First-principles data

When Li9Cr3N8 (Pmm2) is calculated with r2SCAN, the formation enthalpy is -0.73 eV atom⁻¹.
We ran r2SCAN on BaP₂N₄ (F-43m) and found that its V/N is 14.4 Å^3/atom.
When K₁₀Pd₅Cl₂₄ (P4mm) is calculated with HSEsol, the V/N is 27.4 Å^3/atom.
When RbCa₂InBr₆ (P2₁/m) is calculated with HSE06, the calculated smallest direct gap is 4.42 eV.
We ran r2SCAN on NaEr(PO₄)F (C2/m) (remark: 4f levels left out) and found that its calculated band gap E_g is 6.49 eV.
When Rb₂CuAuCl₆ (I4/mmm) is calculated with HSE06, the calculated smallest direct gap is 0.72 eV.
We ran r2SCAN on LiCo₃O₄ (Pmn2₁) and found that its formation enthalpy is -1.36 eV atom⁻¹.
We ran r²SCAN+rVV10 on Eu₂PO₃N (Cmc2₁) and found that its mass per unit volume is 6.47 g/cm3, its decomposition energy ΔE_d (compound minus competing phases) is 121 meV atom⁻¹ and its E_coh is 5.63 eV atom⁻¹.